DFT results

The (110) surface of La3FeC3 (space group Cmcm) (13.4 Å film) was studied in r²SCAN, where its magnetic moment per atom equals 0.18 μB/atom. TiMn7In (space group Imm2, #44) was studied in BEEF-vdW (remark: doubtful), where its magnetic moment per atom equals 0.40 μB/atom. ScCr2Te4(001) surface (space group C2/m, #12) (slab thickness = 6.1 Å) was studied in PBEsol+SOC, where its magnetic moment per atom equals 0.35 μB/atom. Within EV93, NaNiO6I(11-20) surface (space group P312, #149) (slab thickness = 7.4 Å) is found to have a magnetic moment per atom of 0.15 μB/atom. CrCdO6I(11-20) surface (space group P312, #149) (slab thickness = 10.2 Å) was studied in r²SCAN (remark: not the ground state), where its magnetic moment per atom equals 0.22 μB/atom. Within vdW-DF2, UIr2Ge2 (space group P4/nmm) (remark: not the ground state) is found to have a magnetic moment per atom of 0.46 μB/atom. Within HSE, Co4PdNi(010) surface (space group Amm2, #38) (slab thickness = 7.6 Å) is found to have a magnetic moment per atom of 1.52 μB/atom. NbCr(110) surface (space group Pm-3m, #221) (slab thickness = 6.5 Å) was studied in GGA-PBEsol, where its magnetic moment per atom equals 0.46 μB/atom. Fe4PtNi (space group Pmmm, #47) was studied in HSE, where its magnetic moment per atom equals 2.23 μB/atom. A (001)-oriented surface of silver iron oxide (AgFeO2) (space group C2/c, #15) (slab thickness = 9.9 Å) was studied in GGA-PBEsol, where its magnetic moment per atom equals 0.51 μB/atom. Within GGA-PBEsol, the (100) surface of BaMn2C2 (space group I4/mmm) (8.9 Å film) is found to have a magnetic moment per atom of 0.41 μB/atom. Within HSE, cotunnite-type europium dichloride is found to have a magnetic moment per atom of 2.33 μB/atom. A (100) thin film of Sr2IrO3 (approximately 7 Å thick, indexed in the ordered unit cell, with Co on the outermost Ir sites) was studied in optB88-vdW, where its magnetic moment per atom equals 0.18 μB/atom. Within r²SCAN, the (110) surface of V5RuFe4 (space group P4/mmm) (8.1 Å film) (remark: doubtful) is found to have a magnetic moment per atom of 0.08 μB/atom. Fe4Co2SnSi (space group P-4m2) was studied in r²SCAN, where its magnetic moment per atom equals 1.45 μB/atom. Mn2AlSi (space group I4/mmm, #139) was studied in HISS, where its magnetic moment per atom equals 1.60 μB/atom. tetragonal Heusler MnRh2Sb(100) surface (slab thickness = 8.2 Å) was studied in r²SCAN, where its magnetic moment per atom equals 1.15 μB/atom. Within HSE, Pt5NiCu6(001) surface (space group Immm, #71) (slab thickness = 5.7 Å) is found to have a magnetic moment per atom of 0.08 μB/atom. Within r2SCAN+D3(BJ), a 2D sheet of HfZrV2S8 (space group C2/m, #12) (2L) is found to have a magnetic moment per atom of 0.17 μB/atom. Within r2SCAN+rVV10, the (001) surface of InCrO3 (space group Pnma) (5.2 Å film) (remark: not the ground state) is found to have a magnetic moment per atom of 0.60 μB/atom. Rb2RuI6(111) surface (space group Fm-3m, #225) (slab thickness = 6.4 Å) was studied in HISS, where its magnetic moment per atom equals 0.22 μB/atom. Within HSE, La2Co3RhPt6 (space group C2/m) (remark: not the ground state; doubtful: the cell isn't fully relaxed) is found to have a magnetic moment per atom of 0.67 μB/atom. A (010) film of Bi2InSbTe6 (about 10 Å thick (on the ordered crystal's own axes), with V for the outermost Sb) was studied in LDA, where its magnetic moment per atom equals 0.19 μB/atom. A 2D sheet of chromium thiochloride (CrSCl) (space group Pmmn, #59) (1L) was studied in HSE, where its magnetic moment per atom equals 1.00 μB/atom.